Computed values

r2SCAN predicts that ordered NbSe0.5S0.5 [Cm] (-1% equibiaxial strain in (001)) has a density of states within about 0.4 eV of the Fermi level of 0.608 states/eV per atom, an energy relative to the unstrained cell of 3.784 meV/atom and a mean in-plane stress, positive in tension of -3.388 GPa.

r2SCAN+rVV10 gives MnGa2SbO8 [Cmmm] (P = 20 GPa) a density of states within about 0.4 eV of the Fermi level of 0.195 states/eV per atom, a spin polarisation near the Fermi level of 78.61 % and a largest spin moment on one atom of 2.231 μB.

BLYP predicts that CaNi2Pd2Pb6 [Amm2] has a density of states within about 0.4 eV of the Fermi level of 0.539 states/eV per atom.

LDA predicts that ordered HfSe1.75Te0.25 [P3m1] has a density of states within about 0.4 eV of the Fermi level of 0.188 states/eV per atom.

LDA predicts that Ba3Cr2O8 [R-3m] (+0.75% equibiaxial strain in (10-10)) has a density of states within about 0.4 eV of the Fermi level of 0.405 states/eV per atom, a spin polarisation near the Fermi level of 92.25 %, a largest spin moment on one atom of 0.838 μB, an energy relative to the unstrained cell of 0.815 meV/atom and a mean in-plane stress, positive in tension of 1.150 GPa.

r2SCAN predicts that MnFeIr2Co2In2 [P-4m2] (P-4m2 order with 100% unlike pairs) has a density of states within about 0.4 eV of the Fermi level of 0.509 states/eV per atom, a spin polarisation near the Fermi level of -24.34 % and a largest spin moment on one atom of 3.702 μB.

rVV10 gives C6H10Te6 [C2] (P = 6 GPa) a density of states within about 0.4 eV of the Fermi level of 0.187 states/eV per atom.

BEEF-vdW gives Sc3IrZn2 [I4/mmm] (+2% equibiaxial strain in (001)) a density of states within about 0.4 eV of the Fermi level of 0.633 states/eV per atom.